Computed values

Crystal  Space group  Functional  Result
TlRb3Cl4  P4/mmm, no. 123  r2SCAN+rVV10  E_f -2.01 eV per atom
CuLuTeSe  P3m1, no. 156  HSE06  calculated E_gap 1.61 eV